tetragonal GaIr5Sc2Si2 [P4/mbm] by DFT-r2SCAN -> maximum phonon frequency ω_max at the Gamma point (no NAC) 474 1/cm, lowest optical phonon frequency 79 1/cm, in-phase vibration frequency of Sc and its periodic replicas 212 1/cm
trigonal Bi2Br3Cl3 [P3] by r2SCAN+rVV10 -> maximum phonon frequency ω_max at the Gamma point (no NAC) 263 1/cm, Raman shift of the strongest line from 120 to 400 cm⁻¹ 183 1/cm, Raman scattering efficiency of the strongest peak in the 120–400 cm⁻¹ range 2109.4 10⁻⁹ per cm and steradian, combined scattering efficiency of all Raman peaks from 120 to 400 cm⁻¹ (longitudinal optical phonons omitted) 4474.8 10⁻⁹ per cm and steradian, Raman area ratio A_peak/A_total (strongest peak within 120–400 cm⁻¹ over full spectrum) 37 %
monoclinic HfKLuSe4 [P2/m] by DFT-r2SCAN -> maximum phonon frequency ω_max at the Gamma point (no NAC) 203 1/cm
orthorhombic H5NiTa4 [Imm2] by DFT-r2SCAN -> maximum phonon frequency ω_max at the Gamma point (no NAC) 1554 1/cm, lowest optical phonon frequency 38 1/cm, in-phase vibration frequency of H and its periodic replicas 1289 1/cm
RbGeCl3 [P21/m] by r2SCAN+rVV10 -> maximum phonon frequency ω_max at the Gamma point (no NAC) 327 1/cm, Raman shift of the strongest line from 120 to 400 cm⁻¹ 251 1/cm, Raman scattering efficiency of the strongest peak in the 120–400 cm⁻¹ range 399.5 10⁻⁹ per cm and steradian, combined scattering efficiency of all Raman peaks from 120 to 400 cm⁻¹ (longitudinal optical phonons omitted) 814.1 10⁻⁹ per cm and steradian, Raman area ratio A_peak/A_total (strongest peak within 120–400 cm⁻¹ over full spectrum) 45 %
NaOCN [Pnma] by DFT-r2SCAN -> maximum phonon frequency ω_max at the Gamma point (no NAC) 2341 1/cm, Raman shift of the most intense peak 140 1/cm, Raman scattering efficiency of the strongest peak above 50 cm⁻¹ 72.8 10⁻⁹ per cm and steradian, Raman efficiency summed over all non-longitudinal modes above 50 cm⁻¹ 218.6 10⁻⁹ per cm and steradian, contribution of the strongest Raman mode to the total peak area above 50 cm⁻¹ (without longitudinal optical modes) 33 %
hexagonal B2LaPd7 [P-6m2] by DFT-r2SCAN -> maximum phonon frequency ω_max at the Gamma point (no NAC) 625 1/cm, lowest optical phonon frequency 16 1/cm, in-phase vibration frequency of La and its periodic replicas 60 1/cm
tetragonal InLaMo2O8 [P4/nnc] by DFT-r2SCAN -> maximum phonon frequency ω_max at the Gamma point (no NAC) 929 1/cm